Calculated properties

LDA on r2SCAN geometries gives slip by 1/3[2-1-10] on the (0001) plane in hexagonal GaP (gallium phosphide) (P6₃mc, hexagonal) (in the shuffle set) (remark: not checked against measurements) a γ_us (normal and lateral relaxation) of 1364 mJ/m².
HSE06 on r2SCAN geometries predicts that slip by 1/2[1-10] on (111) in Si (Fd-3m) (in the shuffle set) (remark: not checked against measurements; the cell has little or no gap) has a γ_us (normal and lateral relaxation) of 1855 mJ/m².